compound; symmetry; case; method; remark; result
ordered SnW0.5Mo0.5S4; P3m1; V_Sn[0] (site 1 of 2), relative to the pure elements, supercell of 36 atoms; TM; doubtful: it includes the strain energy of another functional's geometry; defect formation energy 3.9 eV
Ag1 Au1 F5; C2/c; Zn_Ag, 1 in every 4 substituted; DFT (LDA); doubtful: it includes the strain energy of another functional's geometry; substitution energy -3.3 eV
Ba2 Cu1 Ga7; Cmm2; -; DFT-r2SCAN; doubtful; density of states within about 0.4 eV of the Fermi level 0.329 states/eV per atom
Mg6RhAg; I4/mmm; (100) surface, 9.1 Å film; DFT-PBEsol; -; surface energy 1.0 J/m²
In1 Pt1 Zr1; F-43m; Co_Pt, 1 in every 8 substituted; DFT-HSE06; -; substitution energy 2.7 eV
C2 In1 Sb1 V4; P-6m2; (11-20) facet, t_film = 6.1 Å; DFT-PBEsol; -; surface energy 2.2 J/m²
baddeleyite (ZrO2); -; Mn_Zr, 1 in every 8 substituted; DFT-HSE06; -; "lattice constant a 5.118 Å; lattice constant b 5.100 Å; lattice constant c 5.319 Å; mean distance from the doped site to its 7 nearest neighbours 2.092 Å; change in volume per atom -2.288 %"
Y3Ni2CuAl3; P-62m; -; DFT-PBEsol; -; "density of states within about 0.2 eV of the Fermi level 0.676 states/eV per atom; shear modulus (Hill average) 40.41 GPa; Young's modulus (Hill average) 106.4 GPa; elastic constant C11 138.9 GPa; elastic constant C12 56.50 GPa; elastic constant C13 89.41 GPa"
Zn3 Zr2; P4/mbm; (100) facet, t_film = 6.5 Å; DFT-PBEsol; -; surface energy 1.9 J/m²
Au2 Ca1; Imma; H_i[0], 24 atoms/cell; r2SCAN+D4; -; density of states within about 0.4 eV of the Fermi level 0.310 states/eV per atom
AlB2-type CrB2; -; (10-11) facet, t_film = 9.6 Å; DFT-PBEsol; -; net moment 0.0 μB per atom
CsReF8; P4/nmm; -; RS-DDH; -; "calculated widest gap near the Fermi level 6.385 eV; calculated gap between filled and empty levels 6.385 eV"